We ran r²SCAN on the (11-20) facet of CaSn2Te3 (space group P-3m1) (thickness t = 4.5 Å) and found that its surface energy per unit area is 0.2 J/m^2.
We ran optB86b-vdW+U on the (100) surface of BaCaZnP2 (space group Cmc21) (8.3 Å film) (remark: doubtful: it includes the strain energy of another functional's geometry) and found that its surface energy per unit area is 1.0 J/m^2.
We ran HSE06 on the (100) facet of Y2ScIn2 (space group P4/mbm) (thickness t = 15.6 Å) (remark: doubtful: it includes the strain energy of another functional's geometry) and found that its surface energy per unit area is 1.4 J/m^2.
We ran PET-OMat-S (machine-learned potential) on the (100) facet of ScMnRuSi2 (space group I-4m2) (thickness t = 3.9 Å) and found that its surface energy per unit area is 2.0 J/m^2.
When the (11-20) facet of GdTlSe2 (space group R-3m) (thickness t = 8.3 Å) is calculated with GGA-PBEsol, the surface energy per unit area is 0.6 J/m^2.
We ran HSE06 on the (100) surface of FePt4 (space group I4/m) (9.2 Å film) (remark: doubtful: it includes the strain energy of another functional's geometry) and found that its surface energy per unit area is 2.2 J/m^2.
When the (110) facet of MgSc5Ni4 (space group P4/mmm) (thickness t = 8.9 Å) is calculated with HSE06 (remark: doubtful: it includes the strain energy of another functional's geometry), the surface energy per unit area is 1.3 J/m^2.
We ran r²SCAN on the (10-10) facet of W6Ag (space group R-3) (thickness t = 3.4 Å) and found that its surface energy per unit area is 2.7 J/m^2.
We ran HSE03 on the (100) facet of LiLaSn2 (space group Cmcm) (thickness t = 11.3 Å) (remark: doubtful: it includes the strain energy of another functional's geometry) and found that its surface energy per unit area is 0.8 J/m^2.
We ran PET-MAD-S 1.6 (machine-learned potential) on the (010) facet of ordered Mg0.2Cd0.4Zn0.4S (space group Cm) (thickness t = 5.9 Å) and found that its surface energy per unit area is 0.6 J/m^2.
When the (110) surface of HoOH (space group F-43m) (3.7 Å film) is calculated with SevenNet-l3i5+D3(BJ) (machine-learned potential), the surface energy per unit area is 1.0 J/m^2.
We ran BEEF-vdW on the (100) facet of Ti5WZn2 (space group I4/mmm) (thickness t = 11.3 Å) (remark: doubtful: it includes the strain energy of another functional's geometry) and found that its surface energy per unit area is 2.0 J/m^2.
When the (110) facet of Li2PtAl (space group F-43m) (thickness t = 12.7 Å) is calculated with HSE12s (remark: doubtful: it includes the strain energy of another functional's geometry), the surface energy per unit area is 1.1 J/m^2.
We ran GGA-PBEsol on the (100) facet of YHOSe (space group P21/m) (thickness t = 15.4 Å) and found that its surface energy per unit area is 0.5 J/m^2.
When the (11-20) facet of HfZrCN (space group P3m1) (thickness t = 8.0 Å) is calculated with PET-OMat-S (machine-learned potential), the surface energy per unit area is 2.4 J/m^2.
When the (110) facet of IrRh2Ni2Al5 (space group P4/mmm) (thickness t = 8.3 Å) is calculated with r²SCAN, the surface energy per unit area is 1.9 J/m^2.
When the (100) facet of MnNi5 (space group Cmmm) (thickness t = 7.0 Å) is calculated with r²SCAN, the surface energy per unit area is 2.5 J/m^2.
We ran GGA-PBEsol on the (100) facet of CaCo2B2N (space group I4/mmm) (thickness t = 5.1 Å) and found that its surface energy per unit area is 2.3 J/m^2.
When the (11-20) facet of ordered ZrZnGa0.5Al0.5 (space group P-6m2) (thickness t = 8.5 Å) is calculated with PET-MAD-S 1.6 (machine-learned potential), the surface energy per unit area is 1.7 J/m^2.
We ran r2SCAN+D3(BJ)-ATM+SOC on the (110) facet of Mg2ZnS2Se (space group Cmc21) (thickness t = 6.0 Å) (remark: doubtful: it includes the strain energy of another functional's geometry) and found that its surface energy per unit area is 0.6 J/m^2.
We ran HSE06 on the (11-20) facet of SrCuO6I (space group P312) (thickness t = 5.1 Å) (remark: doubtful: it includes the strain energy of another functional's geometry) and found that its surface energy per unit area is 1.1 J/m^2.
We ran GGA-PBEsol on the (010) facet of W7Ag (space group Cmmm) (thickness t = 4.4 Å) and found that its surface energy per unit area is 2.9 J/m^2.
When the (101) facet of Zr4ZnSb (space group P4/mcc) (thickness t = 8.6 Å) is calculated with SG4 (remark: doubtful: it includes the strain energy of another functional's geometry), the surface energy per unit area is 1.7 J/m^2.
We ran LDA on the (100) surface of Pt2CuAl (space group I4/mmm) (9.9 Å film) (remark: doubtful: it includes the strain energy of another functional's geometry) and found that its surface energy per unit area is 2.3 J/m^2.
We ran r2SCAN+SOC on the (010) facet of Sc2Te3 (space group Immm) (thickness t = 11.5 Å) (remark: doubtful: it includes the strain energy of another functional's geometry) and found that its surface energy per unit area is 0.3 J/m^2.
We ran r2SCAN+SOC on the (110) facet of GaGe2Sb (space group I-42d) (thickness t = 10.4 Å) (remark: doubtful: it includes the strain energy of another functional's geometry) and found that its surface energy per unit area is 0.8 J/m^2.
We ran optB88-vdW on the (010) facet of LiAlSe2 (space group Pna21) (thickness t = 12.4 Å) (remark: doubtful: it includes the strain energy of another functional's geometry) and found that its surface energy per unit area is 0.6 J/m^2.
When the (10-10) surface of Ca4RhAg3 (space group R-3m) (7.3 Å film) is calculated with r²SCAN, the surface energy per unit area is 0.8 J/m^2.
When the (110) surface of NbRhAl2 (space group P4/mmm) (4.1 Å film) is calculated with PET-OMAD-S (machine-learned potential), the surface energy per unit area is 1.8 J/m^2.
We ran HSE12s on the (100) facet of TaIr5 (space group Cmmm) (thickness t = 3.9 Å) (remark: doubtful: it includes the strain energy of another functional's geometry) and found that its surface energy per unit area is 3.5 J/m^2.
When the (0001) facet of Pt3Ag2 (space group R-3m) (thickness t = 11.7 Å) is calculated with r2SCAN+SOC (remark: doubtful: it includes the strain energy of another functional's geometry), the surface energy per unit area is 1.3 J/m^2.
When the (110) facet of Fe2Ir (space group C2/m) (thickness t = 10.5 Å) is calculated with HSE06 (remark: doubtful: it includes the strain energy of another functional's geometry), the surface energy per unit area is 2.5 J/m^2.